| compound | case | functional | remark | result |
|---|---|---|---|---|
| SiCl$_{3}$N(CH$_{3}$)$_{2}$ adsorbate on the Co/Si-terminated CoSi$_{2}$(110) facet | - | rev-vdW-DF2 | - | shortest Cl–Co bond length between adsorbate and surface 2.56 Å; C–N bond length in the adsorbate 1.46 Å; N–Si bond length in the adsorbate 1.69 Å; longest intra-adsorbate Si-Cl bond length 2.09 Å |
| Si(nPr)Cl3 adsorbed on bare Co(0001) | coverage 1.19 per nm², intact | rev-vdW-DF2 | at best metastable, as a reacted form is lower in r2SCAN+rVV10 | shortest bond from adsorbate Cl to surface Co 2.67 Å |